Simulation summary

monoclinic manganese iron gold carbide Mn$_3$FeAu$_2$C$_2$ (Pm)
functional: r²SCAN
mean separation ⟨d⟩ between manganese and its 3 closest neighbors: 1.992 Å
mean separation ⟨d⟩ between iron and its 3 closest neighbors: 1.946 Å